Task: estimate the DFT-PBE result for a sheet of TaS2 [R-3m] (1 layer) (remark: doubtful: it includes the strain energy of another functional's geometry).
Answer: E_f -1.10 eV atom⁻¹

Q: What does DFT (LDA) give for the (110) surface of Hg2SeTe [Pmc21] (11.6 Å film)?
A: The ionization potential is 5.25 eV.

Q: What does PBE+D3(BJ) give for In4SeS3 [R3m] (remark: doubtful: the cell and its end members may not have kept one structure)?
A: The InSe–InS mixing energy (R3m endmembers as reference) is 4.624 meV/atom.

Q: What does DFT-PBE give for trigonal In3NAsSb [P3m1] (remark: without LO-TO splitting)?
A: The top zone-centre optical mode is 462 cm⁻¹.

Q: What does DFT (r2SCAN) give for the aragonite-type SrCO3 (001) surface (12.7 Å thin film)?
A: The electron affinity is 0.35 eV.

Q: What does DFT-PBE give for Zn replacing Ga (site 2 of 2) in monoclinic InGa2Al3N6 [Cm] (site fraction 1/6)?
A: The cell length a is 11.91 Å, the lattice parameter b is 3.217 Å, the c-axis lattice parameter is 7.711 Å, the mean dopant–neighbour distance over the 4 closest atoms is 2.038 Å and the change in cell volume per atom is 0.256 %.

Q: What does DFT (LDA) give for cubic SnPb3Se4 [Pm-3m] (remark: doubtful: it includes the strain energy of another functional's geometry)?
A: The PbSe–SnSe mixing energy (Fm-3m endmembers as reference) is 2.305 meV/atom.

Q: What does PBEsol+D3(BJ) give for the (010) surface of CdZn2Se3 [Imm2] (18.7 Å film)?
A: The electron affinity is 4.18 eV.

Task: estimate the rev-vdW-DF2 result for a freestanding sheet of monoclinic WReS4 [C2/m] (layer count 1).
Answer: vacuum work function 4.62 eV

Q: What does PET-OMat-S (machine-learned potential) give for tetragonal MnFeCo [I4mm]?
A: The E_f is 0.03 eV atom⁻¹.

Task: estimate the DFT-PBE result for the α-Co (0001) surface (6.0 Å thin film).
Answer: density of states N(E) averaged over approximately EF ± 0.2 eV 1.218 states/eV per atom, spin polarisation in the vicinity of the Fermi level -75.58 % and maximum local spin moment 1.764 Bohr magnetons

Task: estimate the DFT-PBEsol result for the orthorhombic Fe5CoNi2 (010) surface [Cmm2] (9.6 Å thin film).
Answer: ⟨dNN⟩ 2.398 Å, z_max − z_min of the slab's atomic positions 7.808 Å and minimum atomic pair distance r_min 2.332 Å